First-principles data

compound & symmetry & functional & volume [Å³/atom] \\
\hline
BCMo2Ta & Pmc2_1 & PET-MAD-S 1.6 (machine-learned potential) & 11.5 \\
double perovskite La2LiO6Re & - & DFT (PBEsol) & 12.2 \\